First-principles data

crystal  space group  case  functional  remark  result
monoclinic C₈H₁₂  C2/c  -  r2SCAN+D3(BJ)  doubtful  directional harmonic mean hole mass ⟨1/mh*⟩⁻¹ 4.719 m_e
tetragonal TaCu₅  P4/mmm  -  r²SCAN  -  ΔEf 0.1 eV atom⁻¹
orthorhombic ZrTiSi  Pnma  -  GGA-PBEsol  -  density of states N(E) averaged over approximately EF ± 0.4 eV 0.991 states/eV per atom
beta-Nb₂C  -  -3% axial strain in the [112̄0] direction  revTPSS  -  density of states N(E) averaged over approximately EF ± 0.2 eV 0.442 states/eV per atom
orthorhombic Sr₂InBi₅  Cmmm  sheared by +4.5% between the [100] and [010] axes  HISS  doubtful: it relaxed to a cell whose proportions differ from the given one's by over 8%  computed energy gap 0.0 eV
orthorhombic NbW₅Mo  Fmm2  -  HSE  -  ΔEf 0.0 eV atom⁻¹
WCu3  Immm  -  GGA-PBEsol  -  bulk modulus B0 217 GPa
tetragonal BaAg₂TlSe₄  I4̄2m  -  MS0  -  ΔEf -0.7 eV atom⁻¹
orthorhombic HfZrTi₂Nb₄Ge₄  Amm2  -1% axial strain in the [100] direction  MACE-MPA-0 (machine-learned potential)  -  strain energy 1.533 meV/atom; axial stress under uniaxial loading (tensile positive) -2.771 GPa
YWO4  Cmmm  -  r²SCAN  -  density of states N(E) averaged over approximately EF ± 0.2 eV 0.408 states/eV per atom
hexagonal Ca₄Nb₂O₉  P6₃/m  -  HSE  -  computed energy gap 5.7 eV
C6H4BCl3N2Se  C2/m  at 3 GPa  r2SCAN+D3(BJ)  without LO-TO splitting  ω_max(Γ) 3275 cm^-1
tetragonal Cd₂Zn₃Se₅  I4̄m2  -  GW (G0W0@HSE06)  -  computed lowest direct band-gap energy E_dir 2.241 eV
rhombohedral SrMg₂Au₂Si₂  R3̄m  -  rSCAN  -  density of states N(E) averaged over approximately EF ± 0.2 eV 0.198 states/eV per atom
Ti3ZrC3  Cmcm  -  DFT-LDA  -  density of states N(E) averaged over approximately EF ± 0.4 eV 0.461 states/eV per atom
orthorhombic BaSrMg₂In₆  C222  (001)-plane biaxial strain: -4.5%, cell clamped out of plane  r²SCAN  -  density of states N(E) averaged over approximately EF ± 0.2 eV 0.278 states/eV per atom; strain energy 42.92 meV/atom; mean biaxial stress (tension positive) -5.974 GPa